Calculated properties

Calculations on S trapped at a vacancy of Si in titanium disilicide (Fddd, orthorhombic) with r2SCAN+rVV10 on rescaled r2SCAN geometries (remark: not checked against measurements; the lowest interstitial has a host atom off its site, which may take a high barrier to reach) yield a log10 of the vacancy-to-host-atom ratio at which half of the sulfur is trapped at 800 °C of -23.7.